Formula & System & Functional & Total density of states (TDOS) at E$_F$ [states/eV per atom] & Near-E$_F$ spin polarization [%] & Maximum site-projected spin moment [Bohr magnetons] \\
\hline
fcc cobalt & (111) surface plane, 14.2 Å thick film & GGA-PBEsol & 1.254 & -74.37 & 1.780 \\